{"formula": "ordered Mg₀.₂Hg₀.₈Se₀.₂Te₀.₈", "sg": "Imm2, orthorhombic", "xc": "HSE06", "computed Eg [eV]": 0.3}
{"formula": "MgCd₄ZnS₆", "sg": "P3m1, trigonal", "xc": "PBEsol", "ε(0)": 9}
{"formula": "SbTaO₄", "sg": "Cmc2₁, orthorhombic", "xc": "PBEsol", "CBM effective mass [mₑ]": 1.26}
{"formula": "RhPdNi₂Ge₂", "sg": "P4mm, tetragonal", "xc": "HSE06", "density of states N(E) averaged over approximately EF ± 0.2 eV [states/eV per atom]": 0.254}
{"formula": "EuCa₂Zn₂", "sg": "Cmmm, orthorhombic", "xc": "PBEsol", "ρ [g/cm³]": 4.227, "mean nearest-neighbor separation [Å]": 2.912, "a-axis lattice constant [Å]": 4.437, "unit cell dimension b [Å]": 15.48, "lattice parameter c [Å]": 4.150, "mean bond length between the Eu site and its 2 nearest neighbours [Å]": 3.176}
{"formula": "Ag₂GaBSeS₃", "sg": "P1, triclinic", "xc": "r2SCAN", "average high-frequency dielectric constant": 7.018, "long-wavelength index of refraction (isotropic average)": 2.649}
{"formula": "Y₃Sc₂InN₆", "sg": "C2/m, monoclinic", "xc": "r2SCAN", "lowest optical phonon frequency at Γ (imaginary shown as negative) [1/cm]": 40.38}
{"formula": "RaAlInTe₄", "sg": "I222, orthorhombic", "case": "uniaxial strain ε = -1.2% along [100]", "xc": "HSE06", "a-axis lattice constant [Å]": 6.874, "unit cell dimension b [Å]": 8.774, "lattice parameter c [Å]": 8.918, "ρ [g/cm³]": 5.423, "mean nearest-neighbor separation [Å]": 2.812, "shortest Ra–X distance (X in the first shell) [Å]": 3.704}
{"formula": "ordered Rb₀.₂K₀.₈F", "sg": "C2/m, monoclinic", "xc": "r2SCAN", "formation energy [eV per atom]": -2.9}
{"formula": "Cd₄Mg₂STe₅", "sg": "P3m1, trigonal", "xc": "LDA", "mean atomic volume [Å³ per atom]": 32}
{"formula": "PdNi₂InSb", "sg": "P3m1, trigonal", "xc": "PBEsol+DMFT", "largest persistent d-electron local moment in the paramagnet [μ_B]": 0.086, "largest unscreened (instantaneous) d-shell local moment [μ_B]": 0.979, "mass enhancement m*/m": 1.266}
{"formula": "Cu3GeN", "sg": "Pm-3m", "xc": "WC", "mean atomic volume [Å³ per atom]": 12}
{"formula": "AuAlS₂", "sg": "Pccm, orthorhombic", "xc": "r2SCAN+D3(BJ)", "mean atomic volume [Å³ per atom]": 22}
{"formula": "Ag₂Sb", "sg": "C2/c, monoclinic", "xc": "PBEsol", "computed Eg [eV]": 0.0}
{"formula": "KScTe₂", "sg": "P6₃/mmc, hexagonal", "xc": "r2SCAN", "formation energy [eV per atom]": -1.5}
{"formula": "LaRh₂B₂O", "sg": "I4/mmm, tetragonal", "xc": "vdW-DF3-opt1", "computed Eg [eV]": 0.0}
{"formula": "YAgSe₂", "sg": "P4̄2₁m, tetragonal", "xc": "r2SCAN", "ε(0)": 17}
{"formula": "Mo₂RhIr", "sg": "Pmmm, orthorhombic", "xc": "MS-PBEl", "remark": "doubtful: it includes the strain energy of another functional's geometry", "formation energy [eV per atom]": -0.3}
{"formula": "BaCa₄Cd", "sg": "P4/mmm, tetragonal", "case": "(001) biaxial strain, ε = -3%", "xc": "PBEsol", "density of states N(E) averaged over approximately EF ± 0.2 eV [states/eV per atom]": 1.327, "mean in-plane stress σ∥ (positive = tensile) [GPa]": -0.728}
{"formula": "TiTaSi₃C₅", "sg": "P3m1, trigonal", "xc": "MS2", "remark": "doubtful: it includes the strain energy of another functional's geometry", "formation energy [eV per atom]": 0.0}
{"formula": "BaMgBiF", "sg": "P4/nmm, tetragonal", "case": "(001) biaxial strain, ε = -1%", "xc": "r2SCAN+D3(BJ)", "ΔE vs. the undeformed cell [meV/atom]": 1.171, "mean in-plane stress σ∥ (positive = tensile) [GPa]": -0.720}
{"formula": "ZrTiSnS₆", "sg": "P3m1, trigonal", "xc": "PET-OMAD-S+D3(BJ) (machine-learned potential)", "VRH shear modulus G [GPa]": 32.71, "E_Hill [GPa]": 80.57, "C11 [GPa]": 141.4, "C12 [GPa]": 34.14, "C13 [GPa]": 17.72, "C33 [GPa]": 65.02}
{"formula": "Ra₃Sr₃S₂O₄", "sg": "P1̄, triclinic", "xc": "PET-MAD-S 1.6+D3(BJ) (machine-learned potential)", "remark": "doubtful: the cell and its end members may not have kept one structure", "energy relative to the composition-weighted average of RaSrS₂ and RaSrO₂ in their R3̄m forms [meV/atom]": 71.83}
{"formula": "RbAlPH", "sg": "P63mc", "case": "+3% biaxial strain in the (0001) plane, other dimensions held", "xc": "PBEsol", "lowest optical phonon frequency at Γ (imaginary shown as negative) [1/cm]": 58.46}